Computed values

Pb3O2(OH)2(101) slab (No. 114), against: GaAs / band alignment (HSE06, as a correction to r2SCAN+rVV10) / electron injection barrier from GaAs at the most stable face (HSE06) 2.26 eV / HSE06 valence band offset (hole barrier) from GaAs at the most stable surface -0.06 eV / minimum band offset relative to GaAs (HSE06) -0.06 eV
LuCuO2(01-12) slab (No. 166), against: GaAs / band alignment (HSE06, as a correction to r2SCAN+rVV10) / electron injection barrier from GaAs at the most stable face (HSE06) 2.20 eV / HSE06 valence band offset (hole barrier) from GaAs at the most stable surface 0.21 eV / minimum band offset relative to GaAs (HSE06) 0.21 eV
GaOF(010) slab (No. 62), against: GaAs / band alignment (HSE06, as a correction to r2SCAN+rVV10) / electron injection barrier from GaAs at the most stable face (HSE06) -0.68 eV / HSE06 valence band offset (hole barrier) from GaAs at the most stable surface 3.96 eV / minimum band offset relative to GaAs (HSE06) -0.68 eV
GaCl3(100) slab (No. 14), against: GaAs / band alignment (HSE06, as a correction to r2SCAN+rVV10) (remark: about 0.4 eV more on a face of like energy) / electron injection barrier from GaAs at the most stable face (HSE06) 0.18 eV / minimum band offset relative to GaAs (HSE06) 0.18 eV
BaSrCdMoO6(0001) slab (No. 148), against: GaAs / band alignment (HSE06, as a correction to r2SCAN+rVV10) (remark: about 1.2 eV less on a face of like energy) / electron injection barrier from GaAs at the most stable face (HSE06) 1.96 eV
Ba2CaMoO6 (I4/m), (001) surface, against: GaAs / band alignment (HSE06, as a correction to r2SCAN+rVV10) (remark: from the mean of two faces 1.1 eV apart; about 1.1 eV less on a face of like energy) / electron injection barrier from GaAs at the most stable face (HSE06) 1.56 eV